Computed values

We ran r2SCAN meta-GGA on CrBiS2 in P2/c, no. 13 and found that its Cr-site μ_spin magnitude (incl. SOC) is 2.74 μ_B.

We ran r2SCAN+rVV10 on MnTl2SiS4 in P-1, no. 2 and found that its Mn-site μ_spin magnitude (incl. SOC) is 4.15 μ_B.

We ran r2SCAN+U+rVV10 on Mo2SbO8 in C2/m, no. 12 and found that its Mo-site μ_spin magnitude (incl. SOC) is 0.23 μ_B.

When Sr3Mn2WO9 in C2/c is calculated with r2SCAN+U, the Mn-site μ_spin magnitude (incl. SOC) is 3.44 μ_B and the total spin moment (SOC included) is 7.99 μB per formula unit.

When IrNaCsCl6 in P312, no. 149 is calculated with r2SCAN+rVV10, the Ir-site μ_spin magnitude (incl. SOC) is 0.11 μ_B.

We ran r2SCAN meta-GGA on SrGeIrO6 in P-31c and found that its Ir-site μ_spin magnitude (incl. SOC) is 1.01 μ_B and its O-site μ_spin magnitude (incl. SOC) is 0.16 μ_B.

We ran r2SCAN+U on PbCuIrO5 in C2/m and found that its Cu-site μ_spin magnitude (incl. SOC) is 0.59 μ_B and its total spin moment (SOC included) is 0.86 μB per formula unit.

When IrPdLi4O6 in C2, no. 5 is calculated with r2SCAN meta-GGA, the Ir-site μ_spin magnitude (incl. SOC) is 0.19 μ_B and the total spin moment (SOC included) is 0.42 μB per formula unit.

When Ir2CuO6 in P321, no. 150 is calculated with r2SCAN meta-GGA, the Ir-site μ_spin magnitude (incl. SOC) is 0.25 μ_B.

When PuZnCa2O6 in P2_1/c, no. 14 is calculated with r2SCAN+U, the Pu-site μ_spin magnitude (incl. SOC) is 0.04 μ_B.

We ran r2SCAN meta-GGA on Pt3Ni in P-6m2, no. 187 and found that its Ni-site μ_spin magnitude (incl. SOC) is 1.15 μ_B and its total spin moment (SOC included) is 1.70 μB per formula unit.

We ran r2SCAN+rVV10 on Ag2IrCl8 in C2/m and found that its Ir-site μ_spin magnitude (incl. SOC) is 0.35 μ_B and its total spin moment (SOC included) is 0.74 μB per formula unit.